Calculations on antipolar orthorhombic (Pbca) Hf0.5Zr0.5O2 with Ge on 3.12% of the cation sites and uncompensated vacancies on 3.12% of the O sites (stress-free, one quasi-random Zr16Hf15GeO62 cell) with r2SCAN+rVV10 yield an effective coordination number around O of 3.4 and a mean O bond length of 2.135 angstrom.
Calculations on the reaction Hf-O + NH3 → Hf-NH2 + H-O of one molecule with one Hf-O bond in glassy HfSiO4 (lowest obtained in a survey of bonds of the same type) with rev-vdW-DF2 on r2SCAN+rVV10 geometries (remark: barely checked against measurements; a learned potential made the glass; probably about 0.2 eV too low, to judge by coupled cluster on molecules; the search is unsure in glasses with a metal; the attacked bond doesn't fully break) yield a ΔE‡ (relative to the separated gas molecule and glass) of -0.14 eV.
Calculations on the ligand transfer Cl* + Zn(C2H5)2 → C2H5* + ZnCl(C2H5), which hands C2H5 to a top Co atom (originally bonded to 5 Cl) on CoCl2(10-14) (1.49 nm² cell) with r2SCAN+rVV10 (remark: not checked against measurements) yield an energy of adsorption before the reaction step (negative if bound) of -0.90 eV and a reaction energy from the separated reactants to the separated products, in the surface's lowest form found of 0.54 eV.
With HSE06 on r2SCAN geometries, we obtain for a Zn atom (bonded to 4 O at 1.90 to 2.08 Å) (the lower in coupling of 2 such) in amorphous In-Ga-Zn oxide (In:Ga:Zn = 2:1:2) (defect-free, quenched sample 4) (remark: such values missed their lab check; a learned potential made the glass; the sign means little, as η is near 1) a zinc-67 quadrupolar coupling C_Q of -26.2 MHz.